Simulation summary

Within rVV10, Nb3Te2 (I4/mmm) (+1% biaxial strain in the (001) plane) (remark: without LO-TO splitting) is found to have a top optical phonon of 252 cm⁻¹. Within DFT (r2SCAN), YCo4Ga (F-43m) (-1% uniaxial strain along [001]) (remark: without LO-TO splitting) is found to have a top optical phonon of 287 cm⁻¹.